Calculated properties

With DFT-HSE06, we obtain for ordered Mg0.2Hg0.4Cd0.4Se (space group #119) a calculated minimum direct energy gap of 0.97 eV. Calculations on BaNi2Sb2 (space group C2/m) with r2SCAN+rVV10 yield a bulk modulus K of 58 GPa.